DFT results

crystal; symmetry; system; functional; remark; result
Zr2Fe3Si; P63/mmc; (10-10) surface, 4.3 Å thin film; HISS; -; "density of states within about 0.2 eV of the Fermi level 0.336 states/eV per atom; spin polarisation near the Fermi level 24.90 %; largest spin moment on one atom 2.911 μB"
PbBrI; P-62m; -; HSE06 hybrid DFT; -; volume 32.5 Å³/atom
MoPt2; Immm; (001) surface, 12.4 Å film; DFT (PBEsol); -; work function 5.55 eV
Li2MgMnF6; R3; cadmium-on-lithium substitution (site 1 of 2), 1-in-8 replacement; HSE06 hybrid DFT; doubtful: it includes the strain energy of another functional's geometry; substitution energy 5.14 eV
RbYbO2; R-3m; fluorine-on-oxygen substitution, 1-in-14 replacement; DFT (PBEsol); -; density of states within about 0.4 eV of the Fermi level 3.201 states/eV per atom
ordered Sn0.5Ge0.5Se2; P21/m; -; r2SCAN+D3(BJ); -; computed smallest direct gap 0.478 eV
Sc3Fe4Ge2Si2; Immm; neutral antisite scandium on the germanium sublattice, 33-atom supercell, referenced to the pure elements; MACE-MPA-0 (machine-learned potential); not the ground state; defect formation energy 2.20 eV
MnFe3; I4/mmm; -; BEEF-vdW; doubtful; "density of states within about 0.2 eV of the Fermi level 0.838 states/eV per atom; mean Fermi velocity 2.992 10⁵ m/s; spin polarisation near the Fermi level -29.94 %; largest spin moment on one atom 2.055 μB"
Pd2Ni; I4/mmm; -; HSE06 hybrid DFT; -; net moment 0.60 μB/atom
Nb4W3Mo2; P-3m1; (10-10) surface, 11.7 Å thin film; DFT (PBEsol); -; surface energy 3.33 J/m2
Ir7Al; Fm-3m; -; DFT (PBEsol); -; density of states within about 0.4 eV of the Fermi level 0.812 states/eV per atom
Ag3Zn4Al4; P-1; neutral antisite zinc on the aluminum sublattice (next to 4 Ag, 3 Al and 5 Zn), 33-atom supercell, referenced to the pure elements; optB88-vdW; doubtful: it includes the strain energy of another functional's geometry; defect formation energy -0.04 eV
Cs3K2AuAs2; -; film with its surfaces parallel to the (11-20) planes, slab thickness of about 9 Å, surface indexed in the ordered cell; rev-vdW-DF2; -; electron affinity 2.56 eV
MgIn2P2; P63/mmc; (10-10) surface, 13.6 Å thin film; MS0; -; work function 5.01 eV
MgZn4S3Te2; R3m; -; rev-vdW-DF2; doubtful: the gap is so narrow that the bands may be inverted; hole mass (harmonic mean over directions) 0.302 m_e
Ru2Ge3; P-4c2; Ag substituting for Ru (site 1 of 3), 1 in 16; DFT (PBEsol); -; substitution energy 3.22 eV